monoclinic MgHg3O4 (space group #6) was studied in DFT (PBEsol), where its cell parameter a equals 5.852 Å, its b equals 3.501 Å, its c-axis length equals 6.239 Å, its mass per unit volume equals 8.963 g/cm³, its avg. NN distance rNN equals 2.114 Å and its conventional-cell β equals 90.36 degrees. tetragonal Ti2Ag (space group #139) (-1% equibiaxial strain in (001)) was studied in DFT (PBEsol), where its cell parameter a equals 2.870 Å, its c-axis length equals 12.04 Å, its mass per unit volume equals 6.814 g/cm³, its avg. NN distance rNN equals 2.803 Å, its min. Ag–1NN distance equals 2.870 Å and its distance from silver to the furthest atom in its first coordination sphere equals 2.899 Å. In experiments on unstrained Ti2Ag (MoSi2 type (C11b), I4/mmm), a = 2.96, c = 11.85 Å (converted to the accepted unit cell). trigonal CuBiNF (space group #156) was studied in rev-vdW-DF2, where its cell parameter a equals 3.398 Å, its c-axis length equals 6.814 Å, its mass per unit volume equals 7.447 g/cm³ and its avg. NN distance rNN equals 2.044 Å. Within DFT (PBEsol), orthorhombic ZrTaTi2Si4 (space group #65) is found to have a cell parameter a of 7.346 Å, a b of 8.931 Å, a c-axis length of 3.754 Å, a mass per unit volume of 6.476 g/cm³, an avg. NN distance rNN of 2.617 Å and a min. Ti–1NN distance of 2.629 Å. Within DFT (PBE), Mo2RuCoSi2 (space group Pmmm) (-1.2% biaxial strain in the (001) plane) is found to have a cell parameter a of 3.796 Å, a b of 4.071 Å, a c-axis length of 5.931 Å, a mass per unit volume of 7.393 g/cm³, an avg. NN distance rNN of 2.418 Å and a min. Si–1NN distance of 2.376 Å. cubic IrSn2 (space group #225) (under 3 GPa pressure) was studied in DFT (PBEsol), where its cell parameter a equals 6.292 Å, its mass per unit volume equals 11.46 g/cm³, its avg. NN distance rNN equals 2.724 Å, its min. Ir–1NN distance equals 2.724 Å, its distance from iridium to the furthest atom in its first coordination sphere equals 2.724 Å and its ΔV/V equals -2.144 %. Experimentally, IrSn2 (fluorite type, Fm-3m) at ambient pressure has a = 6.338 Å. hexagonal Sc3NSe3 (space group #189) was studied in DFT (PBEsol), where its cell parameter a equals 6.641 Å, its c-axis length equals 3.554 Å, its mass per unit volume equals 4.720 g/cm³, its avg. NN distance rNN equals 2.310 Å, its min. N–1NN distance equals 1.917 Å and its distance from nitrogen to the furthest atom in its first coordination sphere equals 1.917 Å. Within r2SCAN meta-GGA, trigonal SnSi7C8 (space group #156) is found to have a cell parameter a of 3.138 Å, a c-axis length of 20.65 Å, a mass per unit volume of 3.881 g/cm³ and an avg. NN distance rNN of 1.896 Å. Within DFT (PBE), Nb5VN3 (space group Cm) (-0.75% biaxial strain in the (001) plane) is found to have a cell parameter a of 5.197 Å, a b of 9.051 Å, a c-axis length of 4.958 Å, a mass per unit volume of 7.941 g/cm³, an avg. NN distance rNN of 2.099 Å and a min. Nb–1NN distance of 2.123 Å. Within DFT (PBE), tetragonal SnSi2Ge3 (space group #119) is found to have a cell parameter a of 4.093 Å, a c-axis length of 17.42 Å, a mass per unit volume of 4.468 g/cm³, an avg. NN distance rNN of 2.481 Å, a min. Sn–1NN distance of 2.625 Å and a distance from tin to the furthest atom in its first coordination sphere of 2.625 Å. trigonal Sn2SSe3 (space group #164) (+0.5% equibiaxial strain in (0001)) was studied in r2SCAN+D3(BJ), where its cell parameter a equals 3.804 Å, its c-axis length equals 24.50 Å, its mass per unit volume equals 5.480 g/cm³, its avg. NN distance rNN equals 2.675 Å, its min. S–1NN distance equals 2.615 Å and its distance from sulfur to the furthest atom in its first coordination sphere equals 2.615 Å. Co4SiGe3 (space group R3) was studied in DFT (PBE), where its cell parameter a equals 6.503 Å, its c-axis length equals 7.891 Å, its mass per unit volume equals 8.305 g/cm³, its avg. NN distance rNN equals 2.348 Å, its min. Ge–1NN distance equals 2.371 Å and its distance from germanium to the furthest atom in its first coordination sphere equals 2.871 Å.